Q: What does DFT-r2SCAN give for an Os substitutional on Ti in TiSi2 (space group Fddd, orthorhombic)?
A: The Bader charge on Os is -1.11 e, the Os site moment, m(Os) is 0 μ_B, the V_rel is -6.3 Å^3, the closest Os-Si contact is 2.54 angstrom and the closest Os-Ti contact is 3.20 angstrom.

Task: estimate the DFT-r2SCAN result for an O atom (bonded to 1 In and 3 Zn; 3.98 Å from the defect) at an O vacancy holding two H (charge +2; as one H on metal and a hydroxyl; the missing O was bonded to 1 In and 2 Zn; nearest metals Zn at 1.9 Å, Zn at 2.0 Å, In at 2.2 Å, Zn at 2.7 Å and Zn at 3.1 Å) in non-crystalline In–Ga–Zn oxide with [In]:[Ga]:[Zn] = 5:1:6 (remark: not checked against measurements; a learned potential made the glass; without the cell's charged background, about 0.2 eV higher per unit of positive charge; with the core hole its sign may differ).
Answer: O 1s BE shift (initial state only) vs. mean O BE of the defect-free film -0.28 eV and O 1s binding energy shift in the initial-state approximation, relative to the same atom without the defect -0.04 eV

Q: What does HSE06 ΔSCF on r²SCAN+rVV10 geometries give for a surface Zr atom (bonded to 6 O, and to O of the adsorbate; 1.2 Å below the adsorbate-free surface's top heavy atom) beside intact adsorbed SiMe3(OMe) on hydroxylated monoclinic ZrO2(-111), with 4.5 bridging OH per nm² (coverage 0.75 per nm²) (remark: its lab check passed, but had no case like this; a bond of the surface opens; less sure for a transition metal in a compound)?
A: The Zr 3d5/2 BE shift from the substrate signal is 0.38 eV.

Task: estimate the rev-vdW-DF2 result for the reaction IrO(acac)* → Ir(acac)* + O* on Ir(100) (acac: acetylacetonate) (remark: this method puts whole depositions too far uphill).
Answer: energy change of the surface reaction, each species adsorbed on its own -0.23 eV

Q: What does DD-r²SCAN give for Hf on Ge's site next to a vacancy of O in alpha-quartz GeO2 (space group P3121) (in its lowest form at each charge) (remark: the pair may not be bound; not checked against measurements)?
A: The lowest principal value of the force dipole tensor at defect charge q = 0 (positive when it dilates the crystal) is -0.7 eV, the intermediate eigenvalue of the elastic dipole tensor in charge state 0 (positive for lattice expansion) is -0.3 eV and the largest eigenvalue of the defect force-dipole tensor at charge 0 (positive when the defect expands the lattice) is 6.3 eV.

Task: estimate the DFT-PBEsol result for the band of the Si-O stretch of OH bonded to Si (mixed with the motion of the slab's own bonds; the lower in wavenumber of 2 such; one mode per cell) at the reacting site before the step O-H* + O-HfI3* → (O)2HfI2* + HI (earlier: HfI4 binds at O-H and loses I as HI) on amorphous SiO2 with a surface OH density of 4.1 nm⁻² (1.5 nm² supercell) (remark: one small patch, and a learned potential made the glass).
Answer: ⟨d⟩ of the stretching bonds 1.623 angstrom

Q: What does rev-vdW-DF2 give for an ordered monolayer of the amine C12H27N (R-NH2 → RNH2*, R = dodecyl) on clean Au(111) (grafting density 4.58 molecules/nm², 1 per simulation cell) (remark: without the herringbone reconstruction)?
A: The number of tail bonds in the gauche conformation is 0 per cell, the avg. no. of bonds to substrate is 1 per molecule and the N–Au adsorption bond length (N of the molecule, Au of the surface) is 2.51 angstrom.

Task: estimate the PBE0-D4//rev-vdW-DF2 result for gaseous GaC13H27O2 in the saturated vapor over solid Ga2(C5H9O2)2(C4H9)4 (C5H9O2 has SMILES [O-]CC1CCCO1, C4H9 has SMILES [CH2-]C(C)C) (molecular crystal, space group P-1, 1 formula unit per primitive cell, hypothetical packing copied from the Al analogue) (remark: the same calculation in rev-vdW-DF2 missed its lab check on differences between like compounds; melting and decomposition are ignored; this method overstates metal-organics' vapor pressures, on average over tenfold).
Answer: mole fraction in the saturated vapor at a total pressure of 1 Torr 0.0010

Q: What does DFT-HSE06 give for N on a lattice site complexed with Al on a lattice site in Ge-I (Cs-symmetric defect with net charge -2, using measured cell parameters) (remark: the cell may be too small)?
A: The N-Al bond distance at the defect in the 64-site cell with one k-point is 1.877 angstrom.

Task: estimate the LAK ΔSCF on r²SCAN geometries result for a Ga atom (neighbours O at 1.87, 1.88, 1.92, 1.96 and 2.13 Å; nearest metal In at 3.08 Å) in amorphous indium gallium oxide with an atomic In:Ga ratio of 1:2 (pristine structure from quench run 3) (remark: not checked against measurements; a learned potential made the glass).
Answer: Ga 2p core-level shift (CLS) from the mean Ga binding energy in the pristine film -0.43 eV

Task: estimate the RPBE result for a Rh monomer on Hf(0001) (remark: the same calculation in r2SCAN+rVV10 missed its lab check on barriers; the slab's magnetism may be an artefact).
Answer: surface migration energy by the hopping mechanism, easiest direction 0.328 eV

Q: What does DFT-HSE06 give for Cr in an interstitial position in rhombohedral YOF (remark: a lower state may be missing; a further charge may be stable; the carriers may be the host's own; a charge may not be stable; this method missed its lab check)?
A: The highest stable defect charge state is 4 e and the lowest stable charge state is -2 e.

Q: What does optB88-vdW on rev-vdW-DF2 geometries give for an ordered monolayer of the thiol C6H6S (R-SH → RS* + ½ H2, R = phenyl) on clean Al(111) (grafting density 3.63 molecules/nm², 1 per simulation cell) (remark: this kind of calculation missed its lab check; such changes were mostly too negative; noisy by about 0.05 eV; a thicker slab binds a little more weakly)?
A: The ΔΦ is -0.53 eV.

Task: estimate the r²SCAN+rVV10 result for ZrO2 (polar orthorhombic Pca2₁) doped with Be on 3.12% of the cation sublattice and charge-balanced by vacancies on 1.56% of O sites ((111) film, 0% biaxial strain, Zr31BeO63 SQS cell, homogeneous polarization switching with polar and spacer layers interchanged).
Answer: average relative displacement of anions and cations on polarization reversal 0.499 angstrom and average dynamical charge per anion along the switching path -2.02 e

Q: What does RPBE give for Ta at the Σ9 (221)[1-10] symmetric tilt grain boundary in fcc Rh (1.15 solutes per nm² of boundary) (remark: the same calculation in r2SCAN missed its lab check)?
A: The segregation energy at the most favorable segregation site, referenced to the lowest-energy bulk Rh site (negative means segregation is favorable) is -0.19 eV.

Task: estimate the rev-vdW-DF2 result for Zr substituting for one Mo atom 0.7 Å beneath the stepped Mo(321) surface (remark: this method missed its lab check on pure metals).
Answer: Zr_Mo defect formation energy with chemical potentials from solid Zr and solid Mo -1.06 eV and E_segr from a like site at 4.0 Å depth to this site (negative if exothermic) -0.85 eV

Q: What does rev-vdW-DF2 give for an ordered monolayer of the sulfonic acid C6H6O3S (R-SO3H → RSO3* + H*, R = phenyl, H* on a surface anion) on bare tetragonal SrTiO3(001), SrO-ended (grafting density 2.2 molecules/nm², 2 per simulation cell) (remark: this kind of calculation missed its lab check; such changes were mostly too negative)?
A: The vacuum level shift ΔE_vac on coating, excluding band bending is 1.51 eV.

Task: estimate the LAK on r²SCAN geometries result for an O atom (bonded to 3 Ga at 1.82 to 1.93 Å) (the 2nd highest in coupling of 3 such) in non-crystalline Ga2O3 (pristine structure from quench run 5) (remark: such values missed their lab check; a learned potential made the glass).
Answer: oxygen-17 quadrupolar coupling C_Q 5.04 MHz

Task: estimate the DD-PBE0 on HSE06 geometries result for Ru on Al's site in wurtzite AlN (space group P63mc) (charge 0, spin 1/2, about C1 symmetry, nucleus: Al with 4 N at 1.88 to 1.90 Å, 3.13 Å from the atom with the most spin) (remark: the isotropic part lacks core polarization).
Answer: a_iso(²⁷Al) 8.57 MHz and ²⁷Al anisotropic hyperfine constant b (A∥ = a + 2b) 0.85 MHz

Task: estimate the DFT-HSE06 result for an O vacancy near the interface of SiO2 on Si(110) (2.6 Å into the amorphous SiO2 from interface 2, at a site bonded to 2 Si) (remark: one site in one model; one charge is only metastable; its rebonding leaves an atom further out short of a bond; this method missed its lab check).
Answer: ε(+2/0) − E_VBM, Si -0.43 eV, trap depth below the Si conduction band, +2/0 transition 1.55 eV, (+2/0) charge transition level above the a-SiO2 VBM 3.17 eV and conduction band minimum of amorphous SiO2 minus the (+2/0) charge transition level 4.30 eV

Q: What does LAK ΔSCF on r²SCAN geometries give for a Ta atom (bonded to 1 N at 1.88 Å and 4 O at 1.90 to 2.04 Å; bonded to the added N; 3.8 Å into the amorphous Ta2O5 from the electrode's outer plane) at N on O's site (2.0 Å into the amorphous Ta2O5 from the electrode's outer plane) in a stack of amorphous Ta2O5 between TiN(001) electrodes with 5.2 more O per nm² (remark: atoms' shifts narrowly missed their lab check; one small model of the interface; the oxide's binding energies are probably too high)?
A: The ΔBE (Ta 4f, Fermi-referenced solid minus vacuum-referenced TaF5 gas) is -10.60 eV.

Task: estimate the ωB97X-D3(BJ) result for the transition structure for formation of SiCl3CH3 and GaH(CH3)2 via gas-phase ligand exchange of SiHCl3 with Ga(CH3)3 (on the singlet potential energy surface).
Answer: length of the Si-H bond being cleaved 1.64 angstrom, Mayer bond order of the scissile silicon–hydrogen bond 0.50, length of the Ga-C bond being cleaved 2.36 angstrom, Mayer bond order of the scissile gallium–carbon bond 0.26, r(Si–C) for the bond being formed 1.99 angstrom and Mayer bond order of the developing silicon–carbon bond 0.92

Task: estimate the binary-encounter-Bethe (BEB) theory on G0W0 levels//ωB97X-D3(BJ) result for gaseous ReI5 (name: rhenium pentaiodide) (remark: not checked against measurements).
Answer: total electron-impact ionization cross section at the peak 34.9 Å² and E(σ_max) for electron-impact ionization 52 eV

Q: What does DFT-HSE06 give for Ti on La's site in hexagonal La2O3 (space group P-3m1) (charge +2, spin 1/2, about Cs symmetry, nucleus: Ti with 4 O at 1.82 to 1.84 Å, part of the defect, 3.32 Å from the atom with the most spin) (remark: not checked against measurements)?
A: The C_Q(⁴⁷Ti) is 54.6 MHz and the η is 0.22.

Task: estimate the harmonic transition-state theory on RPBE//rev-vdW-DF2 result for the elementary step Al(CH3CH(CH2)CH3)(Cp)* → Al(Cp)* + CH3CH(CH2)CH3* on the Al/Ir termination of IrAl(110) (remark: the barrier may be far too high, as the top wasn't joined to the reactant; no saddle, as the path falls straight to the products).
Answer: common logarithm of the rate constant of the back reaction in s⁻¹ per site, at 300 °C and unit coverages 1.8

Q: What does rev-vdW-DF2 give for CH3(ads) on NiSi2(111) (Si-term., 5.2 CH2CHCH2/nm² preadsorbed) (1.15 nm² surface supercell) (remark: the surface itself rearranges; the layer has a lower arrangement that the search missed; the search may have missed a lower arrangement of the layer)?
A: The closest C(ads)–Si(surf) contact is 1.90 angstrom and the r(C–H) within the adsorbate is 1.10 angstrom.

Q: What does TASK give for interstitial oxygen near the interface of amorphous Al2O3 on (-201) β-Ga2O3 (z = 3.1 Å into a-Al2O3 (z = 0 at interface 1), bonding neighbors: q = +2, 2 Al + 1 O, and q = -2, 3 Al) (remark: one site in one model; its depth differs with its charge; the same calculation in HSE06 missed its lab check)?
A: The spacing of the (q/q−1) and (q+1/q) charge transition levels, U_eff = ε(q/q−1) − ε(q+1/q), at q = +1 is 1.11 eV, the spacing of the (q/q−1) and (q+1/q) charge transition levels, U_eff = ε(q/q−1) − ε(q+1/q), at q = 0 is 0.84 eV and the spacing of the (q/q−1) and (q+1/q) charge transition levels, U_eff = ε(q/q−1) − ε(q+1/q), at q = -1 is -0.08 eV.

Task: estimate the DFT-PBEsol result for In diffusion along the coincidence interface of Cu(111) with Ru(0001) (matched at 13:12 surface cells, rotated by 16.1°, Ru strained by -2.7% and -2.7%) (remark: the same calculation in r2SCAN missed its lab check; an idealized interface).
Answer: diffusion activation energy along [-101], including any defect formation 1.58 eV, diffusion activation energy along [1-21], including any defect formation 1.58 eV, minimum activation energy over directions, referenced to bulk diffusion -0.22 eV and segregation-corrected activation energy difference, Q_gb + E_seg − Q_bulk (easiest direction) -0.51 eV

Q: What does LAK on r²SCAN geometries give for a Ga atom (bonded to 4 O at 1.83 to 1.86 Å) in non-crystalline In–Ga–Zn oxide with [In]:[Ga]:[Zn] = 4:1:1 (pristine structure from quench run 7) (remark: such values missed their lab check; a learned potential made the glass)?
A: The C_Q(⁷¹Ga) is 6.8 MHz.

Q: What does rev-vdW-DF2 give for H transfer to the surface, AlH3(N(CH3)3)* → AlH2(N(CH3)3)* + H*, on Al/Ru-terminated RuAl(110) (remark: this method puts whole depositions too far uphill)?
A: The energy change of the surface reaction, each species adsorbed on its own is -0.33 eV.

Q: What does HISS give for near-interfacial O_i defect in an a-Al2O3/a-SiO2 stack (4.7 Å into amorphous Al2O3 from interface 1, bonded to 2 Al + 1 O at charge +1 and to 3 Al at charge -2, E_F at the VBM of amorphous Al2O3, vs O2 molecules) (remark: one site in one model; includes a wider rearrangement of the stack; its depth differs with its charge; not checked against measurements)?
A: The formation energy, charge state +1 is 0.03 eV.

Task: estimate the RPBE on rescaled r²SCAN geometries result for a freestanding 2.29-nm-thick (100)-oriented thin film of ZrN (space group Fm-3m, cubic) (10-atomic-layer-thick film) (remark: not checked against measurements).
Answer: formation energy per atom relative to the parent bulk crystal at 0 K 0.078 eV atom⁻¹ and excess energy per unit nominal surface area at 0 K 1.17 J/m²